| compound | symmetry | system | measured | method | result |
|---|---|---|---|---|---|
| K4SnS4 | P-43m | +0.75% biaxial strain in the (001) plane | - | PET-MAD-S 1.6 (machine-learned potential) | E(ε) − E(0) 0.492 meV/atom; half-trace of the in-plane stress tensor (compression negative) 0.331 GPa |
| Ga3AlAs4 | No. 156 | +1.5% axial strain along [0001] at fixed cross-section | - | GFN1-xTB (tight binding) | E(ε) − E(0) 1.852 meV/atom; uniaxial normal stress (compression negative) 1.658 GPa |
| Mg3ZnO4 | No. 12 | (001)-plane biaxial strain: -3.6%, cell clamped out of plane | - | PBEsol | E(ε) − E(0) 35.26 meV/atom; half-trace of the in-plane stress tensor (compression negative) -17.79 GPa |
| CeMo2CSi2 | No. 123 | under biaxial strain of +0.5% in the (110) plane | - | MACE-MPA-0 (machine-learned potential) | E(ε) − E(0) 0.728 meV/atom; half-trace of the in-plane stress tensor (compression negative) 1.442 GPa |
| Ti3VO8 | No. 12 | - | - | SevenNet-0 (machine-learned potential) | V/N 10.6 Å³/atom |
| CrMnO4 | No. 65 | - | Mn0.5Cr0.5O2 (alloy, orthorhombically distorted rutile, CaCl2 type, Pnnm): saturation moment per atom = 0.107 μB | r2SCAN | total magnetic moment per atom 0.17 μB per atom |
| fluorite-type PbF2 | - | under biaxial strain of -3% in the (111) plane | unstrained PbF2 (CaF2 type, Fm-3m): refractive index = 1.767 (at 589 nm); unstrained PbF2 (fluorite, Fm-3m): electronic permittivity = 2.9 (approximate value) | PBEsol | wavenumber of the lowest-lying optical phonon at the Brillouin zone centre (negative if imaginary) 109.5 cm⁻¹; mean clamped-ion dielectric constant 3.433; orientationally averaged refractive index in the long-wavelength limit 1.853; Δn (ne − no) -0.011 |
| wurtzite BeTe | No. 186 | - | BeTe (F-43m): smallest direct gap = 4.1 eV (298 K) | GW (G0W0 from PBE) | theoretical minimum direct band gap 3.792 eV |
| SnO2 | No. 180 | - | SnO2 (tetragonal, P42/mnm): formation enthalpy = -577.63 kJ/mol (298 K) | MACE-MPA-0+D3(BJ) (machine-learned potential) | formation energy per atom -1.44 eV atom⁻¹ |
| BaSr2Ru3O9 | No. 65 | - | - | PBE | V/N 12.7 Å³/atom |
| Zr2VRu3Si3 | No. 38 | under biaxial strain of +1.2% in the (001) plane | - | PBE | length of lattice vector a 3.716 Å; cell length b 11.33 Å; lattice parameter c 6.612 Å; density ρ 7.404 g/cm^3; average nearest-neighbor distance ⟨dNN⟩ 2.536 Å; smallest first-neighbour distance of ruthenium 2.422 Å |
| K6TiMn2F18 | No. 164 | - | - | r2SCAN | total magnetic moment per atom 0.22 μB per atom |